1. oxygen vacancy in amorphous Ga–Zn–O (Ga:Zn = 2:1), site-averaged value: hybrid DFT (HSE06) (remark: a learned potential made the glass; not checked against measurements) Em,min for one vacancy hop, q = +2 0.81 eV
2. oxygen vacancy in amorphous Ga–Zn–O (Ga:Zn = 1:1), average of 4 sites, O surrounded by 2 Ga + 2 Zn: hybrid DFT (HSE06) (remark: a learned potential made the glass; not checked against measurements) Em,min for one vacancy hop, q = +2 0.65 eV